Calculated properties

TaNbMn [Imma], spins alternating (100) planes; r2SCAN; net moment 0.00 μB per atom
Mg3SnPb2As3Sb3 [Cm], on the lattice of Cd3SnPb2As3Sb3; r2SCAN; shear modulus (Hill average) 16.81 GPa; Young's modulus (Hill average) 43.55 GPa; Poisson's ratio (Hill average) 0.295; longitudinal speed of sound in a polycrystal 3.373 km/s; transverse speed of sound in a polycrystal 1.818 km/s; elastic Debye temperature 189.3 K
Sc2Co4MgZn intermetallic [Amm2]; PBEsol; volume 13.2 Å³ per atom
Sc5GeSeS4 [C2/m], +2.4% biaxial strain in the (010) plane; r²SCAN+SOC; density of states within about 0.4 eV of the Fermi level 0.237 states/eV per atom